{"compound": "hexagonal C2 Si1 Zr1", "space_group": "P6₃mc, No. 186", "method": "TPSS", "theoretical band gap [eV]": 0.74}